Q: What does r2SCAN meta-GGA give for orthorhombic MgCdHgSe3 (Imm2)?
A: The density is 5.638 g/cm³, the avg. NN distance rNN is 2.619 angstrom, the unit-cell parameter a is 4.320 angstrom, the b is 4.321 angstrom, the cell parameter along the c axis is 18.12 angstrom and the Se-site bond length averaged over the 4 nearest neighbours is 2.636 angstrom.

Task: estimate the HSE06 hybrid DFT result for trigonal Re3Se4Te2 (P-3m1).
Answer: average DOS within approximately ±0.2 eV of the Fermi level 0.470 states/eV per atom